First-principles data

* ZrVSe$_4$ (C2/m): r2SCAN+rVV10 (remark: without LO-TO splitting) highest zone-center phonon 261 cm⁻¹
* tetragonal YC$_2$ (I4/mmm), under uniaxial strain of +2% in the [110] direction, other dimensions fixed: CHGNet 0.3.0 (machine-learned potential) (remark: without LO-TO splitting) highest zone-center phonon 1640 cm⁻¹
* GeIn$_2$Te$_4$ (R-3m): r2SCAN+rVV10 (remark: without LO-TO splitting) highest zone-center phonon 163 cm⁻¹
* full-Heusler MnCo$_2$Si, (110) in-plane biaxial strain of +4.5%: BLYP (remark: without LO-TO splitting) highest zone-center phonon 301 cm⁻¹
* K$_2$ZnZrS$_4$ (P2/m): DFT (r2SCAN) (remark: without LO-TO splitting) highest zone-center phonon 330 cm⁻¹
* LaS2 (C2/m): DFT (r2SCAN) (remark: without LO-TO splitting) highest zone-center phonon 445 cm⁻¹
* NbWMo$_4$ (Cmm2): DFT (PBEsol) (remark: without LO-TO splitting) highest zone-center phonon 260 cm⁻¹
* Na$_2$Tl$_3$Br$_5$ (C2/m): DFT (r2SCAN) (remark: without LO-TO splitting) highest zone-center phonon 153 cm⁻¹
* CdScAsS (R3m): DFT (r2SCAN) (remark: without LO-TO splitting) highest zone-center phonon 337 cm⁻¹
* Sc$_6$NiRu$_2$Ir$_3$ (C2/m), under uniaxial strain of +1% in the [010] direction: CHGNet 0.3.0 (machine-learned potential) (remark: without LO-TO splitting) highest zone-center phonon 183 cm⁻¹
* ZnIn$_2$GeO$_6$ (P-3m1): r2SCAN+D3(BJ) (remark: without LO-TO splitting) highest zone-center phonon 697 cm⁻¹
* In$_2$Al$_2$PAs$_3$ (Cm), keeping the Ga$_2$Al$_2$PAs$_3$ lattice: DFT (r2SCAN) (remark: without LO-TO splitting) highest zone-center phonon 439 cm⁻¹